DFT results

## Mo(110)-(2×1) with 0.5 ML of O in threefold hollow sites, surface Mo atom (bonded to O and 10 Mo, and to N of the adsorbate; 0.9 Å below the adsorbate-free surface's top heavy atom; one of 2 alike) beside reacted Hf(NMe2)4 (split into C6H18HfN3 (on Mo and O) and C2H6N (on Mo)), coverage 0.89 per nm²
PBEsol ΔSCF on r2SCAN+rVV10 geometries results
remark: its lab check passed, but had no case like this; other products may be lower
molybdenum 3d5/2 electron binding energy below the Fermi level after calibration against a single experimental peak: 227.99 eV
Mo 3d5/2 CLS relative to the substrate component: 0.09 eV